Calculated properties

Ca2AgCu3P4 [P-4m2], Sb substituting for P (site 3 of 3), 12.5% Sb; r2SCAN; lattice constant a 4.180 angstrom; unit-cell edge length c 9.949 angstrom; ⟨d⟩ from the doped site to its 5 NNs 2.677 angstrom; relative change in mean atomic volume 4.660 %
trigonal Pb2Sn4Se5Te [P3m1], Sb substituting for Sn (SbSn) (site 2 of 4), 1 in 12; r2SCAN; lattice constant a 4.283 angstrom; unit-cell edge length c 22.00 angstrom; ⟨d⟩ from the doped site to its 6 NNs 2.973 angstrom; relative change in mean atomic volume -0.393 %
bismuth selenide bromide, S substituting for Se (SSe) in a sheet, 1 in 12; r2SCAN; lattice constant a 4.147 angstrom; z_max − z_min of the atomic positions 3.478 angstrom; ⟨d⟩ from the doped site to its 3 NNs 2.732 angstrom; per-atom area change ΔA/A0 -0.333 %
monoclinic Pb4Cd3SeTe6 [C2/m]; PBEsol; lattice constant a 14.51 angstrom; b lattice parameter 4.406 angstrom; unit-cell edge length c 13.11 angstrom; lattice angle β of the conventional cell 95.25 °
orthorhombic perovskite YGaO3, Al substituting for Ga (AlGa), 1 in 8; r2SCAN; lattice constant a 5.512 angstrom; b lattice parameter 7.525 angstrom; unit-cell edge length c 5.247 angstrom; ⟨d⟩ from the doped site to its 6 NNs 1.930 angstrom; relative change in mean atomic volume -0.859 %
rhombohedral Hf2V3Pt [R-3m], Zn substituting for Pt (Zn(Pt)), 1 in 4; r2SCAN; lattice constant a 5.077 angstrom; unit-cell edge length c 13.09 angstrom; ⟨d⟩ from the doped site to its 12 NNs 2.803 angstrom; relative change in mean atomic volume -0.168 %
tetragonal La2IrNi4Sb3 [P-4m2], Sn substituting for Sb (SnSb) (4-fold site), 16.7% Sn; r2SCAN; lattice constant a 4.320 angstrom; unit-cell edge length c 10.31 angstrom; ⟨d⟩ from the doped site to its 4 NNs 2.548 angstrom; relative change in mean atomic volume -0.029 %
monoclinic Al8PAs5Sb2 [Pm]; r2SCAN; lattice constant a 9.989 angstrom; b lattice parameter 4.086 angstrom; unit-cell edge length c 10.01 angstrom
MgRh2PdB [P2/m]; r2SCAN; lattice constant a 4.083 angstrom; b lattice parameter 4.082 angstrom; unit-cell edge length c 4.125 angstrom
orthorhombic Cs5Nb2S4Cl9 [Immm], Mo substituting for Nb (MoNb), 1 in 4; HSE06; lattice constant a 7.406 angstrom; b lattice parameter 10.57 angstrom; unit-cell edge length c 16.45 angstrom; ⟨d⟩ from the doped site to its 9 NNs 2.562 angstrom; relative change in mean atomic volume -0.319 %
ScCuZrSe4 [Imma], Hf substituting for Sc, 1 in 4; r2SCAN; lattice constant a 7.688 angstrom; b lattice parameter 7.741 angstrom; unit-cell edge length c 10.91 angstrom; ⟨d⟩ from the doped site to its 6 NNs 2.677 angstrom; relative change in mean atomic volume -0.372 %
cubic Sr6N2BiSb [Fm-3m]; r2SCAN; lattice constant a 10.43 angstrom